Computed values

We ran DFT (PBEsol) on TiTa2NbCo8 in #160 and found that its formation energy is -0.27 eV per atom. When Nb2Mo3 in C2/m (+1% uniaxial strain along [100]) is calculated with r2SCAN meta-GGA, the lattice constant a is 13.33 Å, the lattice constant b is 4.501 Å, the lattice constant c is 2.780 Å, the density is 9.535 g/cm³, the mean distance to the nearest neighbour is 2.755 Å and the shortest distance from Mo to its first shell of neighbours is 2.737 Å. When Ru6Ir in #164 is calculated with DFT (PBEsol), the volume is 13.4 Å³ per atom. We ran DFT (PBE) on η-Hf3N2 in #166 and found that its lattice constant a is 3.218 Å, its lattice constant c is 23.33 Å, its density is 13.41 g/cm³, its mean distance to the nearest neighbour is 2.272 Å, its shortest distance from N to its first shell of neighbours is 2.260 Å and its longest distance from N to its first shell of neighbours is 2.290 Å. In experiments on it, a = 3.206, c = 23.26 Å (ε, X-ray powder diffraction).